Formula  Symmetry  Case  Functional  Result
AuAsO₃  Pnna  -  HSE  calculated Eg (direct) 1.70 eV; calculated energy gap including spin-orbit interaction 1.58 eV
CrY  Pm-3m  -  r²SCAN  mass density 4.81 g/cm^3; decomposition energy (negative if stable) 69 meV per atom; atomization energy per atom 3.73 eV atom⁻¹; total density of states (TDOS) at EF 0.15 per eV per atom
FeF3  I-4  -  r2SCANh  magnetization M 0.00 μB/atom
SnFeBa  Pmma  -  r²SCAN  mass density 5.75 g/cm^3; decomposition energy (negative if stable) 72 meV per atom; atomization energy per atom 3.81 eV atom⁻¹; total density of states (TDOS) at EF 0.47 per eV per atom
AlPt₆Li₃  Cmmm  (001) face  r²SCAN  specific surface energy 1.50 J m⁻²
AuBiCeSrO₆  Pm  (110) face  r²SCAN  specific surface energy 0.58 J m⁻²
NiPd3Cu2  P4/mmm  -  GGA-PBEsol  bulk elastic modulus 193 GPa
AlNi₄PSe₄  R3m  -  r2SCAN+rVV10  mass density 5.86 g/cm^3; decomposition energy (negative if stable) 97 meV per atom; atomization energy per atom 4.25 eV atom⁻¹